Simulation summary

[DFT (PBE)] GeSi5P4N4 (Pm): average distance from N to its 3 nearest neighbors = 1.817 Å, average distance from P to its 3 nearest neighbors = 2.262 Å